[HSE06-D3(BJ)//r2SCAN+rVV10] Ge(100)-(2×1) with SH-Ge-Ge-H dimers, all oriented the same way along the row, reaction S-H* + WF6 → S-WF5* + HF (first ligand exchange), surface supercell of 1.28 nm² (remark: not checked against measurements): E_ads of the unreacted molecule (negative = bound) = -0.39 eV, reaction energy from separated reactants to separated products = 0.09 eV, reaction energy excluding product desorption (separated reactants to adsorbed products) = 0.09 eV, desorption energy of the gaseous product = 0.00 eV
[r2SCAN+rVV10//rev-vdW-DF2] CH3CH2I* dissociation to CH3CHI* + H* on F/Mo(110) with 10.7 F atoms/nm², A = 1.12 nm² (remark: the same calculation in rev-vdW-DF2 missed its lab check on clean surfaces' barriers; the layer has a lower arrangement that the search missed; the layer rearranges into a higher form than its reference, and a lower one may exist; the clean surface's value is doubtful): transition-state destabilisation relative to the clean surface, both energies referenced to the gas (positive = less stable) = 1.35 eV
[rev-vdW-DF2 on r2SCAN+rVV10 geometries] amorphous Ta3N5, one He atom, at one cell's lowest site, centred 2.53 Å from the nearest atom of the undisturbed glass, closest contact He to N 2.57 Å (remark: not checked against measurements; a learned potential made the glass): incorporation energy E_inc (free-gas reference, negative means bound) = 0.29 eV
[DD-RSH-CAM] cristobalite-like GeSe2 [I-42d], substitutional Ru on the Ge site: maximum stable charge state, q_max = 1 e, q_min (lowest stable charge state) = -3 e
[HSE06 on r2SCAN geometries] GaAs [F-43m], ordered substitutional alloy with Si occupying 1/8 of the Ga sites, cell formula Ga7SiAs8, SG F-43m, charge 0, shear plane (111), shear direction [11-2], other σ_ij = 0 (remark: on a coarse k-mesh that may miss the band edges): E_g at the highest stress reached in r2SCAN (highest filled to lowest empty state, 0 if the impurity supplies carriers) = 0.00 eV
[HSE06 on r2SCAN geometries] am-Ga2O3, O atom (bonded to 3 Ga; 2.65 Å from the defect) at an O vacancy with one H 2.3 Å away (charge -1; as H on metal; the missing O was bonded to 3 Ga; the metals nearest to the vacant site are Ga at 1.0 Å, Ga at 1.7 Å, Ga at 3.0 Å, Ga at 3.5 Å and Ga at 3.6 Å) (remark: such values missed their lab check; a learned potential made the glass; metals trap two of the electrons; includes a lasting rearrangement of the glass): C_Q(¹⁷O) = 6.34 MHz
[HSE06-D3(BJ)//r2SCAN+rVV10] Si-H/NH-terminated β-Si3N4(0001) at 6.0 and 6.0 nm⁻² respectively, etch step (*N)2(*NH)SiH + HF(g) + NH3(g) → (*N)2(*NH)SiF + H2(g) + NH3(g) (HF replacing H, with NH3 as the proton's relay), in-plane cell area of 1.50 nm²: computed thin-slab bandgap (before the etch step, surface states included) = 4.93 eV, vacuum-referenced highest occupied eigenvalue of the slab prior to the step = -5.74 eV, vacuum-aligned LUMO level of the starting slab = -0.82 eV, computed E_g (thin slab with surface states, after the step, any gaseous product desorbed) = 4.95 eV, vacuum-referenced energy of the slab's highest occupied state after reaction and desorption of any volatile product = -5.87 eV, lowest unoccupied eigenvalue of the reacted slab, referenced to the vacuum level, with no gas-phase products present = -0.91 eV
[optB88-vdW//rev-vdW-DF2] the reaction SiH3Cl* → SiH3* + Cl* on Si-terminated CoSi2(111) precovered with 6.3 CH2CHCH2 per nm², 1.12 nm² cell (remark: not checked against measurements; the surface itself rearranges; the layer rearranges into a higher form than its reference, and a lower one may exist; the search may have missed a lower arrangement of the layer): reaction energy E_rxn, non-interacting separate adsorbates = 0.30 eV
[HSE06 on r2SCAN geometries] amorphous oxide with a metal composition of In:Ga:Zn = 4:1:1, O atom (bonded to 2 In and 1 Zn; to 3 In and 1 Zn without the defect; 2.99 Å from the defect) at an O vacancy (charge +2; the missing O was bonded to 2 In and 1 Zn; nearest metals Zn at 1.9 Å, In at 1.9 Å, In at 2.3 Å, In at 3.1 Å and In at 3.2 Å) (remark: such values missed their lab check; a learned potential made the glass): C_Q(¹⁷O) = -4.73 MHz
[r²SCAN] InP [P6_3mc], hexagonal wurtzite, shear plane (0001), shear direction [2-1-10], cell otherwise free to deform (remark: this method missed its lab check): ideal shear strength (first maximum of the true stress) = 5.64 GPa, ratio of ideal shear strength to shear modulus = 0.200
[HSE] interstitial Zn near the interface of amorphous SiO2 on amorphous InGaZnO4 (model 2), 6.6 Å into the amorphous InGaZnO4 from interface 2, bonded to 4 O at charge +2 (remark: one site in one model; shallow levels aren't counted; includes a wider rearrangement of the stack; the defect moves or rebonds away from this site): stable charge state q for any E_F in the a-InGaZnO4 gap = 2 e
[r²SCAN] amorphous InGaO_x (In/Ga = 3/1), In atom (bonded to 6 O; 2.73 Å from the defect) at an O vacancy holding two H (charge +2; as one H on metal and a hydroxyl; the missing O was bonded to 3 In and 1 Ga; nearest metals In at 2.1 Å, Ga at 2.2 Å, In at 2.2 Å, In at 2.5 Å and In at 3.4 Å) (remark: not checked against measurements; a learned potential made the glass; without the cell's charged background, about 0.2 eV higher per unit of positive charge; with the core hole its sign may differ): initial-state chemical shift of the In 1s binding energy from its mean in the defect-free film = 0.25 eV, initial-state In 1s core-level binding energy shift relative to the same atom in the defect-free structure = 0.39 eV